DFT results

DFT-PBE run on TaMn2 (space group Fd-3m, no. 227) finished: density = 12.17 g/cm³, energy above competing phases = 22 meV/atom, cohesive energy = 5.51 eV/atom, states at Fermi level = 1.40 per eV per atom
r2SCAN+rVV10 run on Ti2IBr3 (space group Pmn21, no. 31) finished: density = 4.55 g/cm³, energy above competing phases = 16 meV/atom, cohesive energy = 3.86 eV/atom
r2SCAN+U run on Fe2O3 (space group C2/c) finished: density = 4.97 g/cm³; vs lab value: Fe2O3 (hematite, R-3c): density = 5.12 g/cm³
DFT (r2SCAN) run on Mn2PbAs2 (space group I4/mmm, no. 139) finished: density = 7.18 g/cm³, cohesive energy = 3.27 eV/atom, states at Fermi level = 0.204 per eV per atom
r2SCAN+rVV10 run on Gd2Mg8Bi7 (space group R-3m) finished: density = 6.75 g/cm³, energy above competing phases = 10 meV/atom, cohesive energy = 2.89 eV/atom, states at Fermi level = 0.19 per eV per atom
DFT (r2SCAN) run on Gd2Co3Be (space group R-3m, no. 166) finished: density = 8.84 g/cm³, cohesive energy = 4.38 eV/atom, states at Fermi level = 0.74 per eV per atom
r2SCAN+U+rVV10 run on Li13Cr5O18 (space group C2, no. 5) finished: density = 3.59 g/cm³, energy above competing phases = 46 meV/atom
r2SCAN+U run on Mn2F5 (space group C2/m, no. 12) finished: density = 3.28 g/cm³, energy above competing phases = 9 meV/atom; vs lab value: Mn2F5 (phase not stated): density = 3.93 g/cm³ (powder, X-ray density from the cell, X-ray diffraction)